We ran r²SCAN on cubic Ti2CuZn (Fm-3m) and found that its volume is 14.9 Å3/atom.

When cubic Hf6GaSn (Pm-3) is calculated with r²SCAN, the volume is 20.9 Å3/atom.

We ran r2SCAN+rVV10 on trigonal Cs3AtCl2 (P-3m1) and found that its volume is 46.8 Å3/atom.

When orthorhombic V6WMo5 (Immm) is calculated with r²SCAN, the volume is 14.3 Å3/atom.